Simulation summary

The (110) face of AgCuIn6 (C2/m) (7.8 Å thick film) was studied in DFT (PBEsol), where its surface energy per unit area equals 0.5 J/m^2.
Hf2TiN3 (Immm) was studied in DFT (PBE), where its calculated band gap Eg equals 0.0 eV.